First-principles data

gamma-TiCu, at p = 15 GPa / LDA / density of electronic states g(E) within roughly 0.2 eV on either side of the Fermi level 0.537 states/eV per atom / average Fermi velocity 4.319 10⁵ m/s
DyCoSi in Pnma, #62 / LDA / total magnetic moment per atom 1.63 μ_B/atom
In₂Al₂AsSb₃ in Imm2, #44 / r²SCAN / calculated band gap E_g 0.00 eV
beta-CoAl, at p = 6 GPa / r²SCAN / density of electronic states g(E) within roughly 0.2 eV on either side of the Fermi level 0.328 states/eV per atom / average Fermi velocity 3.044 10⁵ m/s